Calculated properties

| compound | case | method | remark | energy relative to the wurtzite phase [meV per formula unit] |
|---|---|---|---|---|
| rock salt AlN with In on 25% of the cation sites | stress-free, one quasi-random Al36In12N48 cell | DFT (PBEsol) | the same calculation in r2SCAN+rVV10 missed its lab check | 443.5 |
| vacancy-compensated Mg-substituted B1-Al0.75Sc0.25N (dopant cation fraction 12.5%, 4.17% of N sites empty) | fully relaxed, single Al30Sc12Mg6N46 SQS | r2SCAN meta-GGA | the same calculation in r2SCAN+rVV10 missed its lab check | 89.5 |
| layered hexagonal (held flat) GaN with Mg on 8.33% of the cation sites and Ti on 8.33% of the cation sites | stress-free, one quasi-random Ga40Mg4Ti4N48 cell | DFT (PBEsol) | not checked against measurements | 331.3 |
| sphalerite-structure Al0.67Sc0.33N:(Ca,Si) with 4.17 at.% Ca and 4.17 at.% Si relative to all cations | fully relaxed, single Al28Sc16Si2Ca2N48 SQS | HSE06 on r2SCAN+rVV10 geometries | not checked against measurements | 103.0 |
| zb-Al0.83Sc0.17N:Lu with Lu on 8.33% of cation sites | fully relaxed, single Al36Sc8Lu4N48 SQS | DFT (PBEsol) | not checked against measurements | 86.0 |
| rs-GaN with 4.17 cation% Nd | fully relaxed, single Ga46Nd2N48 SQS | r2SCAN meta-GGA | the same calculation in r2SCAN+rVV10 missed its lab check | 901.7 |
| rock salt GaN with Gd on 4.17% of the cation sites | stress-free, one quasi-random Ga46Gd2N48 cell | r2SCAN meta-GGA | the same calculation in r2SCAN+rVV10 missed its lab check | 886.9 |
| rock salt Ga0.75Sc0.25N with compensating vacancies on 2.08% of the cation sites and compensating vacancies on 2.08% of the N sites | fully relaxed, single Ga35Sc12N47 SQS | r2SCAN+rVV10 | this method missed its lab check | 386.5 |
| sphalerite-structure Al0.75Sc0.25N:(Zn,Si) with 8.33 at.% Zn and 8.33 at.% Si relative to all cations | fully relaxed, single Al28Sc12Si4Zn4N48 SQS | r2SCAN meta-GGA | not checked against measurements | 94.7 |
| rock salt AlN with Sc on 50% of the cation sites | stress-free, one quasi-random Al24Sc24N48 cell | DFT (PBEsol) | the same calculation in r2SCAN+rVV10 missed its lab check | -50.0 |
| layered hexagonal (held flat) Ga0.75Sc0.25N with La on 16.7% of the cation sites | stress-free, one quasi-random Ga28Sc12La8N48 cell | DFT-LDA | not checked against measurements | 194.6 |
| rock salt Al0.75Sc0.25N with compensating vacancies on 4.17% of the cation sites and compensating vacancies on 4.17% of the N sites | fully relaxed, single Al34Sc12N46 SQS | HSE06 on r2SCAN+rVV10 geometries | the same calculation in r2SCAN+rVV10 missed its lab check | 100.0 |